DFT results

Ba2ZrTiO6 (barium zirconium titanium oxide) in P4mm, No. 99 by r2SCAN+rVV10 (remark: doubtful: it includes the strain energy of another functional's geometry) -> formation energy -3.59 eV per atom
MnAs in Fm-3m by LDA -> formation energy 0.11 eV per atom [measured: MnAs (P63/mmc): formation enthalpy -13.7 kcal/mol (298 K)]
Ta2NbPO10 in Amm2, No. 38 by r2SCAN+D3(BJ) (remark: doubtful: it includes the strain energy of another functional's geometry) -> formation energy -2.65 eV per atom
Al3As2Sb in P3m1, No. 156 by PBE (remark: doubtful: it includes the strain energy of another functional's geometry) -> formation energy -0.34 eV per atom
Ge6SSe2Te3 in C2/m by vdW-DF-cx -> formation energy -0.21 eV per atom
B6O in R-3m, No. 166 by PBEsol -> formation energy -0.73 eV per atom
WPtTe4 (tungsten platinum telluride) in P-3m1, No. 164 by PET-OMat-S (machine-learned potential) (remark: doubtful: it relaxed to a cell whose proportions differ from the given one's by over 8%) -> formation energy -0.08 eV per atom
Ti3SiS8 in C2/m by SevenNet-0 (machine-learned potential) -> formation energy -0.96 eV per atom
Sr2ZrTiO6 (strontium zirconium titanium oxide) in Pmm2, No. 25 by PBE -> formation energy -3.21 eV per atom
HfMoTi2O8 (hafnium molybdenum titanium oxide) in Cmm2, No. 35 by SCAN (remark: doubtful: it includes the strain energy of another functional's geometry) -> formation energy -3.16 eV per atom
VCoNiSi3 (vanadium cobalt nickel silicide) in R3m, No. 160 by r²SCAN -> formation energy -0.43 eV per atom
InSb3S6 in R3m, No. 160 by PBE+D3 (remark: doubtful: it includes the strain energy of another functional's geometry) -> formation energy -0.38 eV per atom
Ca2TiSnO6 (calcium titanium tin oxide) in P4/mmm, No. 123 by r²SCAN -> formation energy -2.89 eV per atom
TiSiO4 in Cmmm, No. 65 by PW91 -> formation energy -2.77 eV per atom
ZnC6 (zinc carbide) in P6/mmm, No. 191 by LDA -> formation energy 0.24 eV per atom
Sn2ZrNbO6 in R3m by MACE-MPA-0 (machine-learned potential) -> formation energy -2.30 eV per atom
Tl2TaNbO6 (thallium tantalum niobium oxide) in P4/mmm, No. 123 by MACE-MPA-0+D3(BJ) (machine-learned potential) -> formation energy -2.26 eV per atom
InSbSe2Te in R3m, No. 160 by revPBE (remark: doubtful: it includes the strain energy of another functional's geometry) -> formation energy -0.28 eV per atom
In2GaP3 (indium gallium phosphide) in P3m1, No. 156 by SCAN (remark: doubtful: it includes the strain energy of another functional's geometry) -> formation energy -0.34 eV per atom
InGaAl2Se6 (indium gallium aluminum selenide) in R3, No. 146 by MACE-MPA-0 (machine-learned potential) -> formation energy -0.58 eV per atom
PdFe3 intermetallic in Cmmm, No. 65 by MACE-MPA-0 (machine-learned potential) -> formation energy 0.08 eV per atom
PbGe4Se2Te3 in I4mm, No. 107 by PBE -> formation energy -0.15 eV per atom
TaNbRu2Co2 in Imm2 by PBEsol -> formation energy -0.14 eV per atom
Ti2WMoAl12 in I4/mmm by PBE (remark: doubtful: it includes the strain energy of another functional's geometry) -> formation energy -0.31 eV per atom